DFT results

non-crystalline InGaZnO4 formed by cooling at 270 kelvin per picosecond, Ga atom (bonded to 4 O; 3.07 Å from the defect) at an O vacancy holding two H (charge 0; as two H on metals; the missing O was bonded to 1 In, 1 Ga and 2 Zn; nearest metals Ga at 1.8 Å, Zn at 2.0 Å, In at 2.2 Å, Zn at 2.3 Å and In at 3.6 Å) by r2SCAN (remark: such values missed their lab check; a learned potential made the glass; the sign means little, as η is near 1) => quadrupole coupling C_Q of ⁷¹Ga 12.9 MHz, field-gradient asymmetry η 0.92